Compound, Case, Theory, Remark, "Intrinsic coercive field for forward switching, from the steepest slope of the energy path [MV/cm]", "Intrinsic coercive field for backward switching, from the steepest slope of the energy path [MV/cm]"
Hf0.5Zr0.5O2 (Pca2₁), "(011) thin film, in-plane biaxial strain -3%, one Hf16Zr16O64 quasirandom supercell, homogeneous ferroelectric switching along the polar/spacer layer-exchange path", DFT-PBEsol, the same calculation in r2SCAN+rVV10 missed its lab check; real films switch at far lower fields, 11.0, 11.0
"HfO2 (polar orthorhombic, No. 29) doped with Sr and Ta on 6.25% and 12.5% of the cation sites respectively", "no applied stress, one quasirandom Hf26Ta4Sr2O64 supercell, single-domain homogeneous reversal, Pbcm-mediated, O crossing from one side of the cation planes to the other", DFT-PBEsol, the same calculation in r2SCAN+rVV10 missed its lab check; real films switch at far lower fields, 19.6, 16.1
"Hf0.5Zr0.5O2 (polar orthorhombic, No. 29) doped with Ca and Ta on 6.25% and 12.5% of the cation sites respectively", "unstressed, one Hf13Zr13Ta4Ca2O64 SQS, uniform polarization inversion, polar → tetragonal → reversed polar", r²SCAN+rVV10, this method missed its lab check; the tetragonal structure is distorted; real films switch at far lower fields, 12.9, 11.5
"AlN (wurtzite), Ga content 8.33% and La content 8.33% of cation sites", "fully relaxed, one Al40Ga4La4N48 SQS, uniform switching through the layered hexagonal (P6_3/mmc) structure", DFT-PBEsol, the same calculation in r2SCAN+rVV10 missed its lab check; real films switch at far lower fields, 30.0, 29.3
polar Pca2₁ phase of HfO2 with 6.25 cat.% La and compensating vacancies on 1.56% of O sites, "(001)-oriented film at -1% epitaxial strain, biaxial, one Hf30La2O63 special quasirandom structure, uniform switching through the t-phase", DFT-r2SCAN, the same calculation in r2SCAN+rVV10 missed its lab check; the tetragonal structure is distorted; real films switch at far lower fields, 20.6, 8.7
wurtzite GaN with Mg on 8.33% of the cation sites and Ta on 4.17% of the cation sites, "stress-free, one quasi-random Ga42Mg4Ta2N48 cell, uniform polarization reversal through the layered hexagonal structure", DFT-PBEsol, the same calculation in r2SCAN+rVV10 missed its lab check; real films switch at far lower fields, 32.5, 33.5
polar Pca2₁ phase of Hf0.5Zr0.5O2 with 3.12 cat.% Mg and compensating vacancies on 1.56% of O sites, "ε = +3% (biaxial), (001) film, Zr16Hf15MgO63 SQS supercell, uniform P reversal, oxygen moving across the cation planes via a Pbcm structure", DFT (LDA), the same calculation in r2SCAN+rVV10 missed its lab check; real films switch at far lower fields, 14.5, 14.5
polar orthorhombic (Pca21) Hf0.5Zr0.5O2 with Ba on 3.12% of the cation sites and compensating vacancies on 1.56% of the O sites, "(001) film at +1% biaxial strain, one quasi-random Zr16Hf15BaO63 cell, uniform polarization reversal with oxygen crossing the cation planes, through Pbcm", DFT-r2SCAN, the same calculation in r2SCAN+rVV10 missed its lab check; real films switch at far lower fields, 17.3, 16.9
polar Pca2₁ phase of HfO2 with 6.25 cat.% Sr and compensating vacancies on 3.12% of O sites, "(001) thin film, in-plane biaxial strain -2%, one Hf30Sr2O62 quasirandom supercell, homogeneous ferroelectric switching along the polar/spacer layer-exchange path", r²SCAN+rVV10, this method missed its lab check; real films switch at far lower fields, 10.5, 4.1
polar o-HfO2 (Pca21) with 12.5% La on the cation sublattice in adjacent-site clusters and 3.12% compensating vacancies on the O sublattice, "stress-free Hf28La4O62 supercell, uniform ferroelectric switching through the tetragonal phase", DFT-r2SCAN, the same calculation in r2SCAN+rVV10 missed its lab check; the polar phase is strongly distorted; real films switch at far lower fields, 5.8, 5.8
orthorhombic Pca2_1 ZrO2:Ca (3.12% of cation sites) with compensating vacancies on 1.56% and additional uncompensated vacancies on 3.12% of the O sites, "stress-free cell, one SQS of composition Zr31CaO61, uniform +P to -P reversal, polar ↔ spacer layers", DFT-PBEsol, the same calculation in r2SCAN+rVV10 missed its lab check; an electronic state is unsure; real films switch at far lower fields, 7.2, 4.1
polar orthorhombic (Pca21) ZrO2, "(011) film at -1% biaxial strain, uniform polarization reversal with oxygen crossing the cation planes, through Pbcm", DFT (LDA), the same calculation in r2SCAN+rVV10 missed its lab check; real films switch at far lower fields, 14.7, 14.7
w-Zn0.67Mg0.33O with 2.08% Ce and 2.08% compensating vacancies on the cation sublattice, "fully relaxed, one Zn30Mg16CeO48 SQS, uniform switching through the layered hexagonal (P6_3/mmc) structure", DFT (LDA), the same calculation in r2SCAN+rVV10 missed its lab check; probably an upper bound; real films switch at far lower fields, 14.4, 11.3
polar Pca2₁ phase of ZrO2 with 3.12 cat.% Zn and compensating vacancies on 1.56% of O sites, "ε = 0% (biaxial), (001) film, Zr31ZnO63 SQS supercell, uniform P reversal, oxygen moving across the cation planes via a Pbcm structure", DFT-PBEsol, the same calculation in r2SCAN+rVV10 missed its lab check; real films switch at far lower fields, 14.1, 14.1
polar Pca2₁ phase of ZrO2 with 12.5 cat.% Ce, "(111)-oriented film at -2% epitaxial strain, biaxial, one Zr28Ce4O64 special quasirandom structure, uniform switching through the t-phase", r²SCAN+rVV10, this method missed its lab check; real films switch at far lower fields, 7.9, 5.5
"AlN (wurtzite), Mg content 8.33% and Hf content 8.33% of cation sites", "Al40Mg4Hf4N48 SQS (one configuration), (0001) film strained biaxially by -2%, homogeneous +P to -P or reverse switching through the layered hexagonal structure", DFT-r2SCAN, the same calculation in r2SCAN+rVV10 missed its lab check; real films switch at far lower fields, 38.7, 38.0
wurtzite ZnO doped with 25% Be on the cation sites, "Zn36Be12O48 SQS (one configuration), (0001) film strained biaxially by +3%, homogeneous +P to -P or reverse switching through the layered hexagonal structure", r²SCAN+rVV10, this method missed its lab check; real films switch at far lower fields, 22.5, 24.2
polar Pca2₁ phase of HfO2 with 6.25 cat.% Y and compensating vacancies on 1.56% of O sites, "(001)-oriented film at 0% epitaxial strain, biaxial, one Hf30Y2O63 special quasirandom structure, uniform switching through the t-phase", DFT-PBEsol, "the same calculation in r2SCAN+rVV10 missed its lab check; the tetragonal structure is no minimum here, so the path may pass by others; real films switch at far lower fields", 14.1, 12.3
"AlN (wurtzite), Be content 12.5% and Zr content 12.5% of cation sites", "fully relaxed, one Al36Be6Zr6N48 SQS, uniform switching through the layered hexagonal (P6_3/mmc) structure", DFT-PBEsol, the same calculation in r2SCAN+rVV10 missed its lab check; real films switch at far lower fields, 16.9, 17.1
wurtzite GaN with Lu on 33.3% of the cation sites, "(0001) film at -3% biaxial strain, one quasi-random Ga32Lu16N48 cell, uniform polarization reversal through the layered hexagonal structure", DFT-PBEsol, the same calculation in r2SCAN+rVV10 missed its lab check; real films switch at far lower fields, 42.8, 44.6
polar Pca2₁ phase of HfO2 with 6.25 cat.% Gd and compensating vacancies on 1.56% of O sites, "(001)-oriented film at +1% epitaxial strain, biaxial, one Hf30Gd2O63 special quasirandom structure, uniform switching through the t-phase", DFT-PBEsol, "the same calculation in r2SCAN+rVV10 missed its lab check; the tetragonal structure is no minimum here, so the path may pass by others; real films switch at far lower fields", 13.4, 11.7
polar orthorhombic (Pca21) ZrO2 with Nd on 6.25% of the cation sites and compensating vacancies on 1.56% of the O sites, "(001) film at -2% biaxial strain, one quasi-random Zr30Nd2O63 cell, uniform polarization reversal with the polar and spacer layers swapping roles", r²SCAN+rVV10, this method missed its lab check; real films switch at far lower fields, 8.8, 4.4
polar Pca2₁ phase of Hf0.5Zr0.5O2 with 6.25 cat.% Mg and compensating vacancies on 3.12% of O sites, "(111) thin film, in-plane biaxial strain 0%, one Hf15Zr15Mg2O62 quasirandom supercell, homogeneous ferroelectric switching along the polar/spacer layer-exchange path", r²SCAN+rVV10, this method missed its lab check; real films switch at far lower fields, 9.5, 4.6
wurtzite AlN with In on 16.7% of the cation sites and Gd on 16.7% of the cation sites, "stress-free, one quasi-random Al32In8Gd8N48 cell, uniform polarization reversal through the layered hexagonal structure", DFT-PBEsol, the same calculation in r2SCAN+rVV10 missed its lab check; real films switch at far lower fields, 26.1, 26.8